DFT results

We ran GGA-PBEsol on tetragonal HfNbMo6 [P4/mmm, #123] and found that its bulk resistivity at room temperature is 6.3 uOhm cm.
When SrIrGe2 [R-3m] is calculated with GGA-PBEsol, the bulk resistivity at room temperature is 71.0 uOhm cm.
We ran GGA-PBEsol on tetragonal RuPt2CuAl2 [P-4m2, #115] and found that its bulk resistivity at room temperature is 44.5 uOhm cm.
When trigonal Co2Al2Si [P-3m1, #164] is calculated with r²SCAN, the bulk resistivity at room temperature is 11.9 uOhm cm.